Simulation summary

Ba2LaRh in P4/nmm, #129, (100) surface, 12.3 Å film / HSE06 / computed E_g 0.00 eV
ZrW2MoSe8 in Pmm2, #25 / r2SCAN+D3(BJ) / density of states N(E) averaged over approximately E_F ± 0.4 eV 0.264 states/eV per atom
Ir3Co4 in P-1, #2 / r2SCAN / magnetic moment per atom 1.11 Bohr magnetons per atom
ZrTi2Nb6 in C2/m, #12, (010) surface, 4.6 Å film / AM05 / WF 3.77 eV